{"compound": "BCl3 adsorbed on hydroxylated α-Al2O3(0001), with 15.3 bridging OH per nm²", "system": "coverage 0.73 per nm², intact", "method": "r2SCAN+rVV10", "remark": "a bond of the surface opens", "q_ads (Bader, net) [e]": 0.01, "adsorption-induced vacuum level shift [eV]": 1.22}
{"compound": "Co(tmeda) adsorbed on Co/Si-terminated CoSi(100)", "system": "tmeda: tetramethylethylenediamine", "method": "rev-vdW-DF2", "total net Bader charge summed over the adsorbate atoms [e]": 0.13, "change in work function due to adsorption of one adsorbate per 1.17 nm² [eV]": -1.85, "highest adsorbate normal-mode frequency (harmonic approximation) [cm⁻¹]": 3037}